Simulation summary

compound	system	functional	remark	result
Cl in place of one Si atom 0.5 Å below the Si-terminated tetragonal MoSi2(112) surface	Cl relaxes off the site	rev-vdW-DF2	-	Δz of Cl from the topmost clean-surface atoms (positive outward) 0.94 Å; off-site displacement of Cl 1.84 Å; Cl–Si NN distance 2.22 Å; Cl–Mo NN distance 2.60 Å; net charge on chlorine (Bader partitioning) -0.68 e; maximum relaxation distance of any host atom 0.28 Å
the transition state for diffusion of Cl into the Al-terminated RuAl(100) surface	1.4 Cl atoms/nm², between its most stable site on the surface and that up to 2.15 Å deep	rev-vdW-DF2	the saddle leads to a state with a displaced host atom	Δz of Cl from the topmost clean-surface atoms (positive outward) -0.65 Å; Cl–Ru NN distance 2.29 Å; Cl–Al NN distance 2.61 Å; net charge on chlorine (Bader partitioning) -0.71 e
Cl in place of one Si atom in the top plane of the Si-terminated C49-TiSi2(021) surface	axes a < c < b, Cl relaxes off the site	rev-vdW-DF2	the real surface would probably be partly covered by its own adatoms	Δz of Cl from the topmost clean-surface atoms (positive outward) 0.83 Å; off-site displacement of Cl 1.71 Å; Cl–Ti NN distance 2.48 Å; net charge on chlorine (Bader partitioning) -0.66 e; maximum relaxation distance of any host atom 0.21 Å